{"compound": "gadolinium orthogallate", "space_group": "R-3c", "system": "on the lattice of GdAlO3", "method": "r2SCAN", "magnetic moment per atom [μ_B/atom]": 1.40}